barium indium gallium fluoride (BaInGaF$_6$) [P3m1]; HSE06; high-frequency relative permittivity 2.83; refractive index 1.68; birefringence 0.045; sub-bandgap reflectance 0.065; electronic polarisability 12.1 Å³ per formula unit
SiO$_2$ [R-3], hole carriers; HSE06 + spin-orbit coupling (remark: The holes are so heavy that they may hop rather than move in bands, which the calculation assumes); S at carrier concentration 1e+18 cm⁻³ and T = 300 K 755 μV/K; S at carrier concentration 1e+19 cm⁻³ and T = 300 K 556 μV/K; S at carrier concentration 1e+20 cm⁻³ and T = 300 K 358 μV/K; S at carrier concentration 1e+21 cm⁻³ and T = 300 K 158 μV/K
MgZnTeSe [R3m], at 300 K; r²SCAN+rVV10; lattice thermal conductivity κ$_L$ of an individual 100 nm crystallite along the a axis 7.5 W m-1 K-1; intragrain lattice thermal conductivity along b for a grain size of 100 nm 7.5 W m-1 K-1; intragrain lattice thermal conductivity along c for a grain size of 100 nm 4.6 W m-1 K-1
niobium phosphide (NbP$_2$) [C2/m]; HSE06 + spin-orbit coupling; Seebeck coefficient S of the undoped material in its most conductive direction at 300 K -2 μV/K; Seebeck coefficient S of the undoped material in its most conductive direction at 600 K -19 μV/K; Seebeck coefficient S of the undoped material in its most conductive direction at 900 K -35 μV/K; intrinsic S at T = 300 K along the principal axis with the second-largest σ 65 μV/K; intrinsic S at T = 600 K along the principal axis with the second-largest σ 69 μV/K; intrinsic S at T = 900 K along the principal axis with the second-largest σ 48 μV/K